Simulation summary

When the (103) surface of Ir5Pt (space group P4/mmm) is calculated with r2SCAN meta-GGA, the surface energy is 2.4 J/m2. When the (013) surface of Ti3Tc (space group Immm) is calculated with r2SCAN meta-GGA, the surface energy is 2.3 J/m2. We ran r2SCAN meta-GGA on Be7 Cd8 Mg1 P32 Sn16 (211) (space group P-4) and found that its surface energy is 0.8 J/m2. When In1 O3 Si1 (11-20) (space group P-31m) is calculated with r2SCAN meta-GGA, the surface energy is 1.0 J/m2. When Ga1 Ge1 In1 S1 (012) (space group I2_12_12_1) is calculated with r2SCAN meta-GGA, the surface energy is 0.6 J/m2. We ran r2SCAN meta-GGA on barytocalcite BaCa(CO3)2 (001) and found that its surface energy is 0.6 J/m2. When Ca1 Ir1 Si2 (001) (space group Cmcm) is calculated with r2SCAN meta-GGA, the surface energy is 1.3 J/m2. When Cu2 Se2 Si1 Te2 Zn1 (100) (space group Fmm2) is calculated with r2SCAN+rVV10, the surface energy is 0.7 J/m2.